Simulation summary

| Compound | Space group | Case | Theory | Remark | Result | experimental value |
|---|---|---|---|---|---|---|
| silicon carbodiimide nitride | #41 | Hf_{Si} | r²SCAN with HSE06 band edges | spin-orbit coupling matters here, and is left out; less sure for a partly filled d or f shell; may be too deep; the carriers may be the host's own; a charge may not be stable; the host's gap may be too narrow | transition level above valence band (0/-2) 4.72 eV; transition level below conduction band (0/-2) 1.05 eV | - |
| monoclinic HfO2 | P21/c | F on O's site next to In on Hf's site, on the O site with 3 Hf neighbours at a mean 2.08 Å, net spin 1 μB at charge +1 and 0 μB at charge 0 | HISS | the host itself traps this carrier about as well; this method missed its lab check | transition level above valence band (+1/0) 0.87 eV; transition level below conduction band (+1/0) 5.70 eV | - |
| gallium mononitride | - | N_{i}-Sc_{Ga}, spin state with total moment 1 μB for defect charge +2 and 2 μB for defect charge +1 | r2SCAN | one charge would lose its carrier to a band; this method missed its lab check | transition level above valence band (+2/+1) -0.03 eV; transition level below conduction band (+2/+1) 2.40 eV | - |
| an adatom of Ni on the S face on free-standing monolayer WSSe (Janus 2H) | - | - | dielectric-dependent range-separated hybrid r²SCAN | such values missed their lab check | transition level above valence band (+1/0) 0.68 eV; transition level below conduction band (+1/0) 2.08 eV; transition level relative to the vacuum level (+1/0) -5.44 eV | - |
| Ge4SSe3 | #2 | Br_{S}, ordered alloy | DD-RSH-CAM + a hydrogenic model with r²SCAN's band mass | this method missed its lab check | transition level above valence band (+1/0) 1.40 eV; transition level below conduction band (+1/0) 0.01 eV | - |
| AlInP2 | #115 | Re_{Al} | DD-RSH-CAM | spin-orbit coupling matters here, and is left out; less sure for a partly filled d or f shell; a charge may not be stable | transition level above valence band (+2/+1) 0.28 eV; transition level below conduction band (+2/+1) 2.09 eV | - |
| low quartz (silicon(IV) oxide) | - | Va_{Si}-Sn_{Si}, spin state with total moment 0 μB for defect charge 0 and 1 μB for defect charge -1 | r2SCAN | the same atoms are lower as another defect; this method missed its lab check | transition level above valence band (0/-1) 1.98 eV; transition level below conduction band (0/-1) 4.63 eV | - |
| interstitial Sb atom in sp²-bonded a-BN | - | averaged over the lowest-energy site in each cell | HSE06 on r²SCAN geometries | not checked against measurements; the glass is a bond-switching model; the guest binds to a flaw of the glass in some cells; an electronic state is unsure | transition level above valence band (0/-1) 2.21 eV | - |
| alpha-quartz germanium(IV) oxide | #152 | N_{O}-Al_{Ge}, charge-state-specific ground-state geometry | r2SCAN | its two charges lie on unlike sites or axes; not checked against measurements | transition level above valence band (+1/0) 1.20 eV | - |
| S3SeZn4 | #215 | Bi_{Se}, ordered alloy | DD-RSH-CAM | spin-orbit coupling matters here, and is left out; an unsure finite-size correction; this method missed its lab check | transition level above valence band (+5/+4) 0.52 eV; transition level below conduction band (+5/+4) 3.18 eV | - |
| AlGa3P4 | #215 | Nb_{Al}, ordered alloy | DD-RSH-CAM | less sure for a partly filled d or f shell | transition level above valence band (+1/0) 0.72 eV; transition level below conduction band (+1/0) 1.66 eV | - |
| indium gallium zinc oxide | #10 | F_{i}-F_{i}, no cation disorder, net spin moment 1 μB in charge state -1 and 0 μB in charge state -2, charge state -2 being a metastable configuration | HISS | one charge is never the lowest (negative U); this method missed its lab check | transition level above valence band (-1/-2) 2.38 eV; transition level below conduction band (-1/-2) 1.67 eV | - |
| 4H-carborundum | - | O_{i}-C_{i}, spin state with total moment 1 μB for defect charge +1 and 0 μB for defect charge 0 | HSE06 | - | transition level above valence band (+1/0) 2.00 eV; transition level below conduction band (+1/0) 1.14 eV | - |
| germanium | - | Fe_{Ge}, charge-state-specific ground-state geometry | r2SCAN | the spin is unsure; one charge would lose its carrier to a band | transition level above valence band (-1/-2) 0.50 eV; pressure coefficient of the transition level's height above the valence band (-1/-2) 5 meV/GPa; pressure coefficient of the transition level's depth below the conduction band (-1/-2) 42 meV/GPa | Ge (Fd-3m): defect level above the valence band = 0.34 eV (for Fe, double acceptor, first ionization level) |
| Co_i in amorphous GeO2 | - | averaged over the lowest-energy site in each cell | HSE06 on r²SCAN geometries | not checked against measurements; a learned potential made the glass | transition level above valence band (+2/0) 3.16 eV | - |
| luzonite Ga3AlAs4 | P-43m | Nb on Ga's site, an ordered alloy | G0W0@r²SCAN + r²SCAN relaxation energies | less sure for a partly filled d or f shell; a charge may not be stable; not converged with the cell's size; not checked against measurements | transition level above valence band (+2/+1) 0.20 eV | - |